{"formula": "full-Heusler Co₂TiGa", "xc": "r2SCAN meta-GGA", "average Bader charge of Co [e]": -0.65, "average Bader charge of Ti [e]": 1.36, "average Bader charge of Ga [e]": -0.05}
{"formula": "orthorhombic Pt₂CuGe", "sg": "Cmcm", "xc": "r2SCAN meta-GGA", "DOS at E_F [per eV per atom]": 0.30}